Computed values

| Crystal | Symmetry | System | Theory | Remark | Work function [eV] |
|---|---|---|---|---|---|
| ScPd2Cu | - | (100) film, about 10 Å thick ({110} on the underlying tetragonal axes), with Ag for the outermost Cu | DFT-HSE06 | - | 3.77 |
| W2Mo | - | (101)-oriented slab, approximately 12 Å thick, {310} in cubic notation | DFT-r2SCAN | - | 4.09 |
| VNi | - | (110)-oriented slab, slab thickness ca. 9 Å, Miller indices {100} in the underlying cubic lattice, Pd substitution at the outermost Ni positions | DFT-r2SCAN | - | 4.70 |
| Sr2CaAg6 | - | (10-10)-oriented slab, approximately 7 Å in thickness, {11-20}-oriented with respect to the parent hexagonal axes | DFT-HSE06 | doubtful: the k-mesh, or the interpolation on it, may be too coarse | 3.32 |
| SrNiSi2 | - | (11-20)-oriented slab, roughly 10 angstroms thick, using the ordered phase's crystallographic axes, outermost nickel atoms replaced by platinum | vdW-DF2 | - | 3.25 |
| (11-20) LaScSe2 surface | #166 | 7.9 Å slab | HSE12s | - | 2.67 |
| (11-20) Hf2PtNiSi2 surface | #160 | 6.3 Å slab | HSE12s | doubtful: the run may have ended in a false, metastable or unconverged electronic or spin state | 4.16 |
| (110) AgAuPdSn surface | #216 | 4.6 Å slab | DFT-HSE06 | doubtful | 4.37 |
| (10-11) Ag2Cu3 surface | #166 | 7.0 Å slab | DFT-PBEsol | - | 4.43 |
| (001) Rh5Ni4 surface | #139 | 7.3 Å slab | DFT-r2SCAN | doubtful | 4.87 |
| (10-10) La3ZnIn2 surface | #164 | 9.4 Å slab | DFT-PBEsol | - | 3.23 |
| (001) Ba3Ag2Zn4 surface | #12 | 8.9 Å slab | DFT-r2SCAN | - | 2.71 |